DFT results

formula	symmetry	system	method	remark	result
AuSn2Bi	No. 160	-	DFT-r2SCAN	-	E_f 0.03 eV/atom
Sr2ZnPAs(110) surface	No. 36	16.3-Å-thick slab	HISS	-	calculated direct band gap 1.470 eV
CrInSe3	Cmc21	-	MS-B86bl	-	magnetic moment 0.60 μB per atom
La2PtGa	P21/m	(100) surface, 11.4 Å film	DFT-r2SCAN	-	specific surface energy 0.92 J m⁻²
BaIrRhP2	No. 119	neutral V_Ir defect, 25-atom supercell	DFT-r2SCAN	-	average outward breathing displacement of the defect's nearest neighbours -0.096 Å; maximum host-atom displacement 0.105 Å
Ti5Nb2(001) surface	No. 15	10.7-Å-thick slab	DFT-HSE06	doubtful: the cells may differ in a second way, such as a distortion that only some of them made, so their differences needn't come from the stated change	electronic density of states near the Fermi level (within about 0.2 eV) 0.771 states/eV per atom
NaGaCl4 (sodium tetrachlorogallate)	No. 19	K_Na defect, 1 of 4 replaced	DFT-HSE06	-	calculated largest energy gap near the Fermi level 5.954 eV; calculated occupied-unoccupied gap 5.954 eV
wolframite-type iron(II) molybdate	-	-	optB86b-vdW+SOC	-	electronic density of states near the Fermi level (within about 0.4 eV) 0.514 states/eV per atom; maximum spin magnetic moment on a single atom 3.532 μ_B; maximum magnitude of the site-projected orbital moment 0.077 μ_B